Simulation summary

| compound | symmetry | theory | remark | result |
|---|---|---|---|---|
| Ge<sub>3</sub>N<sub>8</sub>Si<sub>3</sub> | P-6, hexagonal | GLLB-SC | - | calculated energy gap 5.18 eV |
| B<sub>3</sub>Fe<sub>2</sub> | Cmcm, orthorhombic | HSE06 hybrid DFT | doubtful | enthalpy of formation -0.08 eV per atom |